r2SCAN meta-GGA predicts that a neutral Be vacancy in Be2Ge2As3P (C2) (Be-rich) has a unrelaxed formation energy of 2.98 eV and a change of net moment of 0.0 μB.
r²SCAN+rVV10 predicts that the (101) surface of La2Te (I4/mmm) (ending in Te over La and, on the other side, ending in La over La and La) has a mean surface energy of 0.93 J/m² and a mean tensile surface stress averaged over directions of 1.1 N/m.